Crystal	Space group	Case	experiment	Method	Computed band gap Eg [eV]
monoclinic Ge2Si3	No. 12	-	-	PBE0@PBE	1.61
rutile TiO2	P42/mnm	-	band gap = 3.1 eV (rutile, bulk)	GGA-PBE	1.82
PtSeTe	P3m1	(11-20) surface, 7.8 Å film	-	optB88-vdW	0.00
alpha-hafnium nitride bromide	-	free-standing 2D crystal, 3 layers thick	-	HSE06@PBE	3.33
cubic HfOS (hafnium oxysulfide)	No. 198	-	-	DFT-LDA	2.61
Fe3Co2Ni	P4/mmm	-	-	PW91	0.00
wurtzite aluminum phosphide (10-10) surface	-	6.7 Å thick	bulk AlP (zincblende, F-43m): band gap = 2.45 eV (298 K, indirect)	HSE	2.59
monoclinic Pb7S6Se (100) surface	No. 12	8.6 Å thick	-	DFT-LDA	0.55